Computed values

## reaction Rh(NH₂)(g) + e⁻ → Rh(g) + NH₂⁺(g) + 2e⁻
r2SCAN-D4//ωB97X-D3(BJ) results
remark: not checked against measurements; a ground state's spin is unsure; an atom's spin-orbit lowering may be too small
thermochemical threshold energy at 0 K: 13.66 eV

## CCHCHCHC* → CHCHCHC* + C* on Ru/Si-terminated RuSi(110) (CsCl structure)
harmonic transition-state theory on r2SCAN+rVV10//rev-vdW-DF2 results
remark: the same calculation in rev-vdW-DF2 missed its lab check on barriers
log10 of the forward rate constant in s⁻¹ (200 °C): -5.1
log10 of the forward rate constant in s⁻¹ (300 °C): -2.0
log10 of the forward rate constant in s⁻¹ (400 °C): 0.2
log10 of the backward rate constant in s⁻¹ (300 °C, per site at unit coverages): 3.1

## isolated neutral Pt–Au atom pair, lowest electronic state found, relative to the separate atoms
scalar-relativistic r2SCAN results
remark: not checked against measurements; lacks spin-orbit coupling, which matters here
interaction energy (2 Å apart): 0.230 eV
interaction energy (2.2 Å apart): -1.983 eV
interaction energy (2.4 Å apart): -2.542 eV

## the aqueous cleavage of the Sb-O bond of Sb(OH)2-OSb(OH)2 (a cluster model of the native oxide of a III-V compound of Sb) by F⁻, 3 further explicit waters, etchant at 1 mol/L, associative path
ωB97M-V/SMD//B3LYP-D4 results
remark: this method missed its lab check; no saddle was found, so a constrained structure stands in for it; in ωB97M-V/SMD it lies below a neighboring minimum, so is no barrier from that side
Gibbs energy of the fourth transition state relative to the separated reactants (Sb-O breaks, 25 °C): 53.7 kJ/mol

## gas-phase ion-pair formation e⁻ + SiCl(NMe2) → SiCl⁺ + NMe2⁻ + e⁻
r2SCAN-D4//ωB97X-D3(BJ) results
remark: not checked against measurements
thermochemical threshold energy at 0 K: 10.89 eV

## gas-phase oxygen atom transfer reaction VOCl₃ + CO → VCl₃ + CO₂
transition-state theory with Eckart tunneling on PW6B95-D3(BJ)//ωB97X-D3(BJ) results
remark: the same calculation in ωB97M-V missed its lab check on rates; spin-contaminated; part of the path wasn't followed, so the barrier may be higher; needs a change of spin, so may be far slower
log10 of the rate constant in cm³ molecule⁻¹ s⁻¹ (100 °C, singlet path, high-pressure limit): -31.2
log10 of the rate constant in cm³ molecule⁻¹ s⁻¹ (200 °C, singlet path, high-pressure limit): -27.2
log10 of the rate constant in cm³ molecule⁻¹ s⁻¹ (300 °C, singlet path, high-pressure limit): -24.6
log10 of the rate constant in cm³ molecule⁻¹ s⁻¹ (400 °C, singlet path, high-pressure limit): -22.8

## the gas-phase dissociation GaFBr2 → GaFBr + Br
ωB97M-V//ωB97X-D3(BJ) results
remark: not checked against measurements
bond dissociation energy at 0 K: 3.42 eV

## dissociative electron attachment to gas-phase C₂H₆ yielding C₂H₅⁻ + H, parent molecule: ethane
CCSD(T)//ωB97X-D3(BJ) results
remark: not checked against measurements
thermochemical threshold energy at 0 K: 4.50 eV